DFT results

According to HSEsol, CrCoPt6 in P4mm, #99 has a total magnetic moment per atom of 0.00 μB/atom.
At the DFT (LDA) level, Fe3Pt2PdNi6 in Pmm2, #25 shows a total magnetic moment per atom of 1.11 μB/atom.
According to r²SCAN-L, SrNi3O4 in Cmmm, #65 has a total magnetic moment per atom of 0.25 μB/atom.
At the PBEsol+SOC level, Fe2AgGa3 in P4/mmm, #123 shows a total magnetic moment per atom of 0.13 μB/atom.
According to DFT (PBEsol), Fe4Co8In3Ga in Pm-3m, #221 has a total magnetic moment per atom of 1.27 μB/atom.
At the TASK level, GdCuOSe in P4/nmm shows a total magnetic moment per atom of 1.75 μB/atom.
According to mBEEF, Cr4HfSe8 in P-3m1, #164 has a total magnetic moment per atom of 0.90 μB/atom.
According to DFT (r2SCAN), LaCrO4 (lanthanum chromate(V)) in I4_1/a, #88 (ferromagnetic) has a total magnetic moment per atom of 0.17 μB/atom.
According to DFT (r2SCAN), MnF3 (manganic fluoride) in C2/c, #15 (↑↑↓↓) has a total magnetic moment per atom of 0.00 μB/atom.
At the hybrid DFT (HSE06) level, Cr2OTeCl2 in Pmmn, #59 (at 1 GPa) shows a total magnetic moment per atom of 1.06 μB/atom.
According to SOGGA, Ba2CaRuSe6 in I4/m (+1.2% biaxial strain in the (001) plane) has a total magnetic moment per atom of 0.06 μB/atom.
According to DFT (PBEsol), Ni2Cu5 in R-3m has a total magnetic moment per atom of 0.12 μB/atom.